DFT results

WC predicts that a neutral Si vacancy (site 1 of 3) in SiO2 (space group C2) (24-atom cell, O-rich) (remark: doubtful: it includes the strain energy of another functional's geometry) has a formation energy of 5.88 eV.
WC predicts that neutral interstitial Hf in rhombohedral Zr₂Hf₂CN₂ (space group R3m) (28-atom cell, from the pure elements) (remark: doubtful: it includes the strain energy of another functional's geometry) has a formation energy of 6.94 eV.
PET-OMat-S (machine-learned potential) predicts that neutral B in an interstitial position in Pt (27-atom cell, from the pure elements) has a formation energy of -0.47 eV.
SevenNet-l3i5 (machine-learned potential) predicts that a neutral C vacancy (site 1 of 3) in SnSi4C3Ge2 (space group Cm) (30-atom cell, from the pure elements) has a formation energy of 1.43 eV.